Simulation summary

gas-phase dissociative electron attachment e⁻ + HfCp2(NH2)2 → HfCp(NH2)2 + Cp⁻ by r²SCAN-D4//ωB97X-D3(BJ) (remark: not checked against measurements) -> thermochemical threshold energy at 0 K 2.05 eV
HfO2/GaAs(110) interface, Hf atom (bonded to 6 O at 2.03 to 2.33 Å and 1 As at 2.82 Å; 1.7 Å into the amorphous HfO2 from the interface) in a stack by DFT-HSE06 (remark: one small model of the interface) -> intrinsic-atomic-orbital (IAO) charge of Hf (ground state) 1.49 e
CH3N(CH2)NH2* + O* → CH3N(CH)NH2* + OH* step on the (110) surface of W by RPBE//rev-vdW-DF2 (remark: not checked against measurements) -> reaction energy (each species adsorbed separately) 0.59 eV
aqueous conversion of [Zr(OH)2(H2O)6]²⁺ (dodecahedral, singlet) to [Zr(OH)2(H2O)5]²⁺ (pentagonal bipyramidal, singlet), equation balanced using liquid H2O by PBE0-D3(BJ)/SMD//B3LYP-D4 with no outer waters (remark: not checked against measurements) -> standard Gibbs energy change at 25 °C -12.3 kJ/mol
interstitial Rh in amorphous Ta50N32O18, geometry-optimized from the largest cavities, site average by DFT-r2SCAN (remark: a learned potential made the glass) -> Bader charge of Rh (at the easiest hop's saddle) -0.63 e, Bader volume of Rh (at the easiest hop's saddle) 19.9 Å³, magnetic moment of Rh (at the easiest hop's saddle) 0.0 μB, distance from Rh to its nearest atom (at the easiest hop's saddle) 2.11 Å
the aqueous equilibrium [Pb(NH3)(H2O)5]²⁺ + NH3 ⇌ [Pb(NH3)2(H2O)2]²⁺ + 3 H2O by PBE0-D3(BJ)/SMD//B3LYP-D4 with 12 explicit outer waters (remark: the same calculation in ωB97M-V/SMD missed its lab check; the method's mean absolute error on like measurements is 2.2 log units) -> log10 of the binding constant at 25 °C 2.2
amorphous Si3N4, surface groups: 4.3 NH2/nm² + 4.3 NH/nm², reaction N-H* + Hf(NO3)4 → N-Hf(NO3)3* + HNO3 at a full inhibitor layer of acetic acid (bound by AcOH + NH2* → C2H3O2* + NH3; 4.3 per nm²), in-plane cell area 1.16 nm², pressure of the gas 10 Pa by transition-state theory on HSE06-D3(BJ)//r²SCAN+rVV10 (remark: not checked against measurements; from a constrained structure, not a true saddle; its edge-sharing tetrahedra may be unusually reactive; one patch of a glass that a learned potential made; the slab has a lower form; with estimated vibrations) -> Arrhenius activation energy of the reaction from the adsorbed state (250 °C) 1.93 eV, log10 of the rate constant of the reaction from the adsorbed state in s⁻¹ (250 °C) -5.5, log10 of the reverse rate constant in s⁻¹ (250 °C) 12.5, log10 of the reaction probability per collision (250 °C) -15.6
Mo(110) surface carrying 7.2 adsorbed hydrogen atoms per nm², with no termination before adsorption, removal of one surface atom as Mo(g), 0.84 nm² supercell by rev-vdW-DF2//r²SCAN+rVV10 (remark: not checked against measurements; an upper bound) -> removal energy (at the easiest site found, with any ligands taken from the surface) 8.32 eV
non-crystalline In–Ga–Zn oxide with [In]:[Ga]:[Zn] = 2:1:1, In atom (bonded to 5 O at 2.02 to 2.17 Å), defect-free, melt-quenched sample 2 by r²SCAN with semicore states (remark: such values missed their lab check, which had only other elements; a learned potential made the glass) -> quadrupole coupling C_Q of ¹¹⁵In -276 MHz
reaction cyclo[CH2CH2CH2CH2CH2CH2]* → cyclo[CH2CH2CH2CH2CH2CH]* + H* on Mo/N-terminated β-Mo2N(001) by harmonic transition-state theory on RPBE//rev-vdW-DF2 -> log10 of the backward rate constant in s⁻¹ (300 °C, per site at unit coverages) 6.4, log10 of the reaction probability per collision from the gas (300 °C) -15.1
alpha-tin monoxide, P-for-O substitution by r²SCAN+rVV10 with HSE06 band edges + a hydrogenic model with r²SCAN's band mass (remark: an unsure finite-size correction; this method missed its lab check) -> transition level above valence band (0/-1) 0.11 eV, transition level below conduction band (0/-1) 0.16 eV
Ge (Fd-3m) with Sb on 1.56% of the Ge sites (6.8×10²⁰ cm⁻³), periodic array of neutral dopants, at the undoped r2SCAN lattice, conduction band edge taken at L by DFT-r2SCAN (remark: not checked against measurements) -> change from spin-orbit coupling in the Fermi level's depth in the band (undoped host with as many electrons in rigid bands) 0.000 eV
Al(N(CH3)2)3Cl adsorbate on the (110) face of IrAl terminated by aluminum and iridium by rev-vdW-DF2 -> net Bader charge on the adsorbate -0.77 e, work function change on adsorption (one adsorbate per 1.79 nm²) -0.46 eV, highest harmonic wavenumber of the adsorbate 3059 cm-1
second TS along the Si-N cleavage path for the reaction of HF with the silicon nitride model cluster SiH(OH)2-NHSiH3 (solvent: water), 3 further explicit waters, etchant at 1 mol/L, associative path; at this point: Si-N breaks by B3LYP-D4/C-PCM -> Si-N distance (bond to the leaving group) 2.474 Å, magnitude of the imaginary frequency 121 cm-1
monoclinic (P21/c) HfO2 with La on 12.5% of the cation sites and compensating vacancies on 3.12% of the O sites, with the dopants clustered on neighbouring sites, Hf28La4O62 supercell, zero stress by r²SCAN+rVV10 -> mean Born effective charge of La 4.25 e, mean Born effective charge of Hf 5.10 e, mean Born effective charge of O -2.58 e
interstitial Mo in amorphous TaB2, geometry-optimized from the largest cavities, site average by RPBE on r²SCAN geometries (remark: not checked against measurements; a learned potential made the glass) -> solution energy (against bulk Mo) 0.35 eV
low-density a-InGaZnO4 model with ρ = 5.24 g·cm⁻³, In atom (bonded to 5 O; 3.43 Å from the defect) at interstitial H (charge +1; as a hydroxyl; nearest metals In at 2.4 Å, In at 2.6 Å, Ga at 2.9 Å, Ga at 3.0 Å and Zn at 3.2 Å) by LAK on r²SCAN geometries (remark: such values missed their lab check, which had only other elements; a learned potential made the glass) -> quadrupole coupling C_Q of ¹¹⁵In -132 MHz
hydroxylated m-HfO2(-111) slab with 2.3 singly coordinated and 2.3 bridge-bonded OH groups per nm² of surface, surface O atom (bonded to 3 Hf, and to Zr of the adsorbate; 1.3 Å below the adsorbate-free surface's top heavy atom) beside reacted ZrCl4 (split into Cl3Zr (on Hf and O) and Cl (on Hf)), adsorbed at an areal density of 0.76/nm² by r²SCAN ΔSCF on r²SCAN+rVV10 geometries (remark: its lab check passed, but had no case like this; other products may be lower) -> core-level O 1s binding energy (from the vacuum level of the adsorbate-free surface, calibrated to one measured line) 535.64 eV, core-level O 1s binding-energy shift (relative to the substrate's own line) 0.43 eV, initial-state part of the O 1s shift (relative to the substrate's own line) 0.48 eV, final-state (screening) part of the O 1s shift (relative to the substrate's own line) -0.05 eV
reaction [Pd(H2O)4]²⁺(aq) + Cl⁻(aq) ⇌ [PdCl(H2O)3]⁺(aq) + H2O by r²SCAN-D4/SMD//B3LYP-D4 with no outer waters (remark: the same calculation in ωB97M-V/SMD missed its lab check; the method's mean absolute error on like measurements is 8.8 log units) -> log10 of the binding constant at 25 °C 18.3
Co adatom on Cu(111) by RPBE (remark: the same calculation in r2SCAN+rVV10 missed its lab check on barriers) -> hopping diffusion barrier in the easiest direction 0.042 eV
gaseous Cr(PF3)2⁻, anion of: bis(trifluorophosphine)chromium by ωB97M-V//ωB97X-D3(BJ) -> ground-state spin multiplicity 6
the aqueous cleavage of the Si-N bond of Si(NH2)(OH)2-N(SiH3)2 (a cluster model of silicon nitride) by OH⁻, 3 further explicit waters, etchant at 1 mol/L, associative path by ωB97M-V/C-PCM//B3LYP-D4 (remark: this method missed its lab check; in ωB97M-V/SMD it lies below a neighboring minimum, so is no barrier from that side) -> Gibbs energy of the third transition state relative to the separated reactants (H transfer, 25 °C) 22.8 kJ/mol
interstitial Mo in amorphous Si4O5N2, q = 0 e, averaged over the simulation cells by DFT-r2SCAN (remark: a learned potential made the glass) -> Bader charge of Mo (at the start of migration) 0.89 e, net spin moment (at the start of migration) 4 μB, distance from Mo to its nearest atom (at the start of migration) 2.09 Å, strain energy of the glass (at the start of migration) 3.29 eV
aqueous cleavage of the Si-O bond of SiF2-O in the ring SiF2O(SiH2O)2 (a cluster model of strained SiO2) by water (helped by H3PO4), associative pathway, 3 additional explicit waters, etchant concentration 1 mol/L by PBE0-D3(BJ)/SMD//B3LYP-D4 (remark: this method missed its lab check; the change with temperature is unreliable) -> log10 of the Eyring rate per bond in s⁻¹ (80 °C, 1 mol/L of etchant) 3.3, log10 of the Eyring rate per bond in s⁻¹ (160 °C, 1 mol/L of etchant) 3.1